First-principles data

DD-RSH-CAM gives Pt on Ga's site in GaAl7N8 (Cm) (an ordered alloy) (remark: spin-orbit coupling matters here, and is left out; less sure for a partly filled d or f shell) a transition level above valence band (-1/-2) of 4.19 eV, a transition level below conduction band (-1/-2) of 1.80 eV, a transition level above valence band (-2/-3) of 4.88 eV and a transition level below conduction band (-2/-3) of 1.11 eV.
LAK ΔSCF on r2SCAN geometries gives an In atom (neighbours O at 2.06, 2.09, 2.12, 2.19 and 2.44 Å; nearest metal Ga at 3.40 Å; 2.34 Å from the defect) at an O vacancy (charge +2; the missing O was bonded to 2 In and 2 Zn; nearest metals In at 2.3 Å, In at 2.6 Å, Zn at 2.7 Å, Zn at 3.0 Å and Zn at 3.1 Å) in amorphous oxide with a metal composition of In:Ga:Zn = 2:1:3 (remark: not checked against measurements; a learned potential made the glass; without the cell's charged background, about 0.2 eV higher per unit of positive charge) a core-level In 3d binding-energy shift (relative to its element's mean in the defect-free film) of 0.30 eV.
LAK on r2SCAN geometries predicts that a Ga atom (bonded to 4 O; to 5 O without the defect; 2.58 Å from the defect) at interstitial H (charge -1; as H on metal; nearest metals Ga at 1.5 Å, Ga at 2.6 Å, Ga at 2.7 Å, In at 2.8 Å and Ga at 3.1 Å) in amorphous In-Ga oxide (In:Ga = 1:5) (remark: such values missed their lab check; a learned potential made the glass; usually not the lowest form at this charge; includes a lasting rearrangement of the glass) has a quadrupole coupling C_Q of ⁷¹Ga of -14.4 MHz.
HSE06 ΔSCF on r2SCAN+rVV10 geometries predicts that an O atom (in H2IO3Si; bonded to 2 O) of the adsorbed product of the step O-SiH2I* + O3 → O-SiHI(OOOH)* (earlier: SiH2I2 binds at O-H and loses I as HI) on α-cristobalite SiO2 (101) with silanol number α_OH = 4.9 nm⁻² (single silanols) (θ = 0.61 nm⁻²) (remark: not checked against measurements; the product may have lower forms; less sure, as electrons probably drifted into a level that the hole pulls down) has a core-level O 1s binding-energy shift (relative to O bonded to 2 O in gaseous O3) of -6.19 eV.
HSE gives a Pb_Zn center in tetragonal MgZnSe2 (P-4m2) (ordered alloy, chemical potentials referenced to the elemental phases) (remark: not checked against measurements) a formation energy with Fermi level in mid gap of 1.73 eV, a most stable charge with Fermi level in mid gap of 0.00 e, a formation energy with Fermi level at valence band top (charge +2) of 0.13 eV, a formation energy with Fermi level at valence band top (charge +1) of 0.67 eV and a formation energy with Fermi level at valence band top (charge 0) of 1.73 eV.
transition-state theory on r2SCAN+rVV10 with PBEsol's prefactor gives a single Ti adatom at a B step (with a triangular microfacet) of Pt(111) (remark: this method missed its lab check on barriers; the adatom is metastable, as it's lower once it enters or rearranges the surface; the slab's magnetism may be an artefact) a rate per path of hopping along the step's foot (25 °C) of 170000 s⁻¹, a rate per path of hopping along the step's foot (100 °C) of 4.6e+06 s⁻¹, a rate per path of hopping along the step's foot (250 °C) of 1.9e+08 s⁻¹ and a rate per path of hopping along the step's foot (400 °C) of 1.5e+09 s⁻¹.
DD-RSH-CAM predicts that a Pt_Al center in monoclinic InAl7N8 (Cm) (alloy with ordered site occupancy, 2a crystallographic site with 4 adjacent nitrogen atoms, 1.91 Å away on average) (remark: a charge may not be stable) has a highest stable charge of 3 e.
RPBE on r2SCAN geometries gives vacancy-assisted indium migration in cubic ScAl (Pm-3m) (starting pair In_Sc–V_Sc, lowest pair with In at Al's site, elemental or spontaneous-vacancy rich limits, no competing compounds) (remark: the same calculation in r2SCAN missed its lab check; the whole cell distorts, so it may depend on the cell's size; an upper bound; diffusion in real samples may be far faster) an activation energy of diffusion with equilibrium vacancies (Sc-rich) of 2.18 eV and an activation energy of diffusion with equilibrium vacancies (Al-rich) of 1.31 eV.
PBEsol on HSE06 geometries gives Hf on Y's site next to interstitial H in cubic Y2O3 (Ia-3) (charge -1, spin 1/2, on the Y site with 6 O at a mean 2.28 Å, about C1 symmetry, nucleus: Hf with 6 O at 2.06 to 2.14 Å, part of the defect, 3.52 Å from the atom with the most spin) a net spin on the atom (in its Voronoi cell) of 0.005 electrons.
HSE predicts that interstitial nitrogen near the interface of SiO2 on Si3N4 (interface 1, 3.1 Å into a-Si3N4, charge +1: bonded to 1 N + 2 Si, charge -3: bonded to 3 Si) (remark: one site in one model; this method missed its lab check) has an effective correlation energy U (charge 0) of 0.71 eV, an effective correlation energy U (charge -1) of 1.80 eV and an effective correlation energy U (charge -2) of -0.27 eV.
GGA-PBEsol gives Ga diffusion along the coincidence interface of Rh(111) with O-terminated α-quartz SiO2(0001) (matched at 13:4 surface cells, rotated by 13.9°, SiO2 strained by -1.5% and -1.5%) (remark: the same calculation in r2SCAN missed its lab check; an idealized interface) a segregation energy from its most stable site in bulk Rh (negative if bound) of -0.83 eV.
r²SCAN predicts that an isolated 0.55 nm thick (001) slab of orthorhombic HfSi2 (Cmcm) (thickness of 3 atomic planes) has a density of states at the Fermi level of 0.478 states/(eV atom).
transition-state theory with Eckart tunneling on PW6B95-D3(BJ)//ωB97X-D3(BJ) gives the gas-phase abstraction Nb(CH3O)5 + OH → Nb(CH3O)4(HCHO) + H2O (remark: not checked against measurements; in ωB97M-V at 300 °C it's limited by collisions, so only an upper bound; overstated, as the saddle lies below the reactants) a log10 of the rate constant in cm³ molecule⁻¹ s⁻¹ (100 °C, high-pressure limit) of -9.3, a log10 of the rate constant in cm³ molecule⁻¹ s⁻¹ (200 °C, high-pressure limit) of -9.2, a log10 of the rate constant in cm³ molecule⁻¹ s⁻¹ (300 °C, high-pressure limit) of -9.2 and a log10 of the rate constant in cm³ molecule⁻¹ s⁻¹ (400 °C, high-pressure limit) of -9.2.
GGA-PBEsol predicts that the Σ99 (771)[1-10] symmetric tilt grain boundary in fcc Cu (uniaxially strained along the GB normal at 0 K with no lateral relaxation, 66-site bicrystal, minimum width 2.5 Å, GB spacing 12 Å) (remark: not checked against measurements; a lower structure of the boundary exists; the boundary gave way in part first, so it may depend much on the loading steps; too small to tell from the scatter between runs) has a change in the ideal tensile strength from the perfect crystal's (that being pulled the same way in its smallest cell) of -0.5 %.
harmonic transition-state theory on RPBE//rev-vdW-DF2 predicts that Cl loss from SiCl3* to give SiCl2* and Cl* on the Si-terminated (111) facet of NiSi2 already carrying 7.8 O adatoms per nm² (lateral cell area: 1.15 nm²) (remark: the surface itself rearranges; the layer rearranges into a lower form than its reference; the layer has a lower arrangement that the search missed; counts from the reactant's rearranged layer; the search may have missed a lower arrangement of the layer; may include a further rebuilding of the surface; may be too fast, as any rise to the separated fragments isn't counted) has a log10 of the forward rate constant in s⁻¹ (200 °C) of 10.0, a log10 of the forward rate constant in s⁻¹ (300 °C) of 10.4 and a log10 of the forward rate constant in s⁻¹ (400 °C) of 10.7.
r²SCAN gives Cl_Co at the Si-terminated CoSi2(111)/N-terminated WC-type TaN(0001) coincidence interface (substitutional on Co (1.1 Å from the interface plane, one solute per 0.86 nm²), 7:12 commensurate cells, misorientation 10.9°, TaN strains -2.2% and -2.2%) (remark: not checked against measurements; an idealized interface, with no sites tried inside the TaN; a lower structure may exist; the clean interface may be only metastable) a segregation energy from a substitutional site in bulk CoSi2 (negative if bound) of -1.29 eV.
rev-vdW-DF2 predicts that an ordered monolayer of the carboxylic acid C11H5F17O2 (R-COOH → RCOO* + ½ H2, R = 1H,1H,2H,2H-perfluorodecyl) on bare WC(0001), ending in W (2.28 × 10¹⁴ molecules/cm², 1 per cell) (remark: a carboxylate has bent over, and binds through its carbon too) has a number of gauche bonds in the tails of 0 per cell, a mean number of bonds to the surface of 5 per molecule, a mean bond length from the molecule's O to the surface's W of 2.02 Å and a mean bond length from the molecule's C to the surface's W of 2.52 Å.
CCSD(T)//ωB97X-D3(BJ) predicts that the homogeneous gas-phase protolytic reaction between SiBr2(NH2)2 and NH3 producing SiBr(NH2)3 and HBr has a reaction enthalpy at 298 K of 24.0 kJ/mol.
r2SCAN+rVV10 predicts that an isolated Ir adatom at the A-type step (square microfacet) of Ni(111) (remark: this method missed its lab check on metal adatoms) has an adsorption energy at the step's foot, from the free atom (negative if bound) of -6.611 eV.
optB86b-vdW on r2SCAN geometries predicts that a Cr_Si center in hexagonal Ti5Si3 (P63/mcm) has a magnetic moment of Cr of 0 μB.
RPBE//r2SCAN+rVV10 predicts that the reaction N-H* + AlMe2Cl → N-AlMe2* + HCl (first ligand exchange) on β-Si3N4(0001) with 6.0 NH2 and 6.0 NH per nm² (1.50 nm² cell) (remark: not checked against measurements) has an adsorption energy before reaction (negative if bound) of -0.81 eV, a reaction energy (from the separated reactants to the separated products) of 0.83 eV, a reaction energy (from the separated reactants to the separated products, at the best site found) of 1.18 eV, a reaction energy (from the separated reactants to the adsorbed products, before desorption) of 0.85 eV and a desorption energy of the gaseous product of -0.02 eV.
r2SCAN+rVV10 predicts that a shorted capacitor of polar (Pca21) ZrO2 (001) between Ti-ended TiN(111) electrodes (8 cation planes thick, rock-salt TiN strained to fit the film, abrupt single-domain model, polarization counted from cubic fluorite, with 1/2 N added for each outermost cation at its top interface, polarized toward the top interface, planes counted from the interface that the polarization points away from) (remark: not checked against measurements) has a density of states at the Fermi level in cation plane 7 of 0.049 per eV per cation and a density of states at the Fermi level in cation plane 8 of 0.18 per eV per cation.
optB88-vdW//rev-vdW-DF2 predicts that the reaction HCOOH* → CHOH* + O* on Ir(111) precovered with 2.5 Me-amd per nm² (1.61 nm² cell, Me-amd: N,N'-dimethylacetamidinate) (remark: the same calculation in rev-vdW-DF2 missed its lab check on clean surfaces' barriers) has an activation barrier from the adsorbed reactant of 1.04 eV and a reverse activation barrier from the separately adsorbed products of 0.53 eV.
r2SCAN + transition-state theory gives a-In-Sn-O (In:Sn = 5:1) containing an H_i defect (number of atoms: 155, sample index: 3) (remark: a learned potential made the glass; the activation energy is too high, to judge by measurements on In-Ga-Zn oxides) a log10 of the defect's diffusivity in cm²/s (charge +1, at 100 °C) of -18.7, a log10 of the defect's diffusivity in cm²/s (charge +1, at 200 °C) of -14.9, a log10 of the defect's diffusivity in cm²/s (charge +1, at 300 °C) of -12.4 and a log10 of the defect's diffusivity in cm²/s (charge +1, at 400 °C) of -10.7.
RPBE on r2SCAN geometries predicts that a recoiling Te atom in Sb2Te3 (tetradymite structure, bonded to 3 Sb, 140-atom cell at 0 K, at r2SCAN+rVV10's lattice, kicked along [0.93 -1 0.07 0.06], 19° from pointing at a bonded neighbour, on a line that passes 1.0 Å from the Sb atom 2.8 Å ahead, one trajectory after a recoil of 18.8 eV) (remark: not checked against measurements) has a potential energy over the perfect crystal's (at the trajectory's highest frame) of 10.89 eV.
B3LYP-D4/C-PCM gives the third transition state in the aqueous cleavage of the Hf-O bond of Hf(OH)3-OZr(OH)3 (a cluster model of doped or mixed HfO2) by H2O2 (keeping its O-O bond) (3 further explicit waters, etchant at 1 mol/L, a path on which the metal first binds the new group; at this point: H transfer) a Hf-O distance (bond to the leaving group) of 2.173 Å and a magnitude of the imaginary frequency of 463 cm-1.
HSE predicts that (Ba, W)-codoped t-HfO2 (P42/nmc) with dopants on 6.25% and 6.25% of cation sites, respectively (unstressed, disorder represented by a single Hf28Ba2W2O64 quasirandom cell) (remark: not checked against measurements; the tetragonal cell is distorted, and is tetragonal only on average) has a mean optical permittivity of 4.45.
r²SCAN gives a Cl_i center in cubic NbC (Fm-3m) (alternative low-energy site, Cl kicks out a host C atom and occupies its site, coordinated by 6 Nb and 7 C, 0.12 Å from the nearest ideal C position, with host C displaced off-lattice) (remark: rough, from a coarse k-mesh) a relaxation volume of 23.5 Å³.
RPBE on rescaled r2SCAN geometries gives a He_i center in cubic CoAl (Pm-3m) (at 1 bar He, assuming no compound formation) (remark: not checked against measurements; run without spin, though r2SCAN would give the crystal moments) a log10 of the solubility in He atoms per host atom (100 °C) of -82.8, a log10 of the solubility in He atoms per host atom (400 °C) of -48.6 and a log10 of the solubility in He atoms per host atom (800 °C) of -32.7.
r2SCAN-D4/SMD//B3LYP-D4 predicts that scission of the Si-O bond of Si(OH)3-OSi(CH3)3 by water in aqueous medium, with Si(OH)3-OSi(CH3)3 a cluster model of a silylated oxide or low-k film (pure water, 3 explicit water molecules added, via the associative pathway) (remark: this method missed its lab check) has a Gibbs energy of the reactant complex relative to the separated reactants (25 °C) of 6.1 kJ/mol, a Gibbs energy of the first intermediate relative to the separated reactants (adduct, 25 °C) of 85.1 kJ/mol, a Gibbs energy of the second intermediate relative to the separated reactants (adduct, 25 °C) of 75.3 kJ/mol and a Gibbs energy of the product complex relative to the separated reactants (25 °C) of 19.1 kJ/mol.
r2SCAN+rVV10 predicts that an isolated slab with 6 metal-atom layers built from bulk ferroelectric Pca21 Hf0.5Zr0.5O2 in the (100) orientation (polar c axis, layer-by-layer Hf/Zr ordering, 2 adsorbed NH3 per face per 26 Å² surface unit cell) (remark: not checked against measurements) has an effective coordination number in cation layer 6 (counted from the polarization's positive face) of 5.4.
r²SCAN predicts that B on N's site next to C on N's site in h-BN (P63/mmc) (at the measured lattice, charge +3) has a Bader charge of B (one atom 0.9 Å from the defect's centre) of 2.04 e, a Bader charge of B (one atom 1.4 Å from the defect's centre) of 2.04 e, a Bader charge of N (one atom 1.8 Å from the defect's centre) of -2.27 e, a Bader charge of B (one atom 2.2 Å from the defect's centre) of 2.15 e, a Bader charge of N (one atom 2.2 Å from the defect's centre) of -2.25 e and a Bader charge of B (one atom 2.3 Å from the defect's centre) of 1.60 e.